Computed values

Within DFT-r2SCAN, rock-salt TaC (Fm-3m) is found to have a density of states at the Fermi level with spin-orbit coupling of 0.30 per eV per atom and a cohesive energy per atom with spin-orbit coupling (SOC) of 8.24 eV/atom. In experiments on it, the cohesive energy is 391 kcal/mol.
Au₂Te₂Y₇ (Imm2) was studied in DFT-r2SCAN, where its density of states at the Fermi level with spin-orbit coupling equals 0.66 per eV per atom.
As₄Sc₅Te (Immm) was studied in DFT-r2SCAN, where its density of states at the Fermi level with spin-orbit coupling equals 0.21 per eV per atom.
Within r2SCAN+rVV10, NiPtF2 (R-3m) is found to have a density of states at the Fermi level with spin-orbit coupling of 0.29 per eV per atom and a cohesive energy per atom with spin-orbit coupling (SOC) of 4.23 eV/atom.
Sc4SbS3 (P63/mmc) was studied in DFT-r2SCAN, where its density of states at the Fermi level with spin-orbit coupling equals 0.55 per eV per atom.
hexagonal Laves phase Al₂Hf was studied in DFT-r2SCAN, where its density of states at the Fermi level with spin-orbit coupling equals 0.28 per eV per atom and its cohesive energy per atom with spin-orbit coupling (SOC) equals 4.92 eV/atom.
Within r2SCAN+rVV10, Ta₂NiS₅ (tantalum nickel sulfide) (Cmcm) is found to have a density of states at the Fermi level with spin-orbit coupling of 0.09 per eV per atom and a cohesive energy per atom with spin-orbit coupling (SOC) of 5.55 eV/atom.
AsSb₂Se (Cm) was studied in r2SCAN+rVV10, where its density of states at the Fermi level with spin-orbit coupling equals 0.32 per eV per atom.